Calculated properties

Calculations on the (11-20) surface of Cd2In2O5 (R3m) (3.5 Å film) with HSEsol+SOC yield an electron affinity of 4.4 eV.

Calculations on the Zn2CdSTe2 (010) surface (Imm2) (slab thickness = 12.8 Å) with DFT (PBEsol) yield an electron affinity of 4.1 eV.

With hybrid DFT (HSE06), we obtain for the CrBa2O3F (100) surface (P4/nmm) (slab thickness = 3.9 Å) an electron affinity of 1.1 eV.

Calculations on a two-dimensional crystal of V2CuF12 (P-1) (2L) with rVV10 yield an electron affinity of 7.5 eV.

Calculations on a sheet of VSn2S2Se4 (Cm) (2 layers) with HSE06+D3(BJ) (remark: doubtful) yield an electron affinity of 5.9 eV.

With hybrid DFT (HSE06), we obtain for the GaIn3P2Sb2 (11-20) surface (R3m) (slab thickness = 4.3 Å) an electron affinity of 3.5 eV.

With r2SCAN+rVV10, we obtain for a two-dimensional crystal of In3SeF7 (remark: doubtful) an electron affinity of 4.3 eV.

Calculations on a two-dimensional crystal of SnHf2S5Se with MS-B86bl yield an electron affinity of 5.3 eV.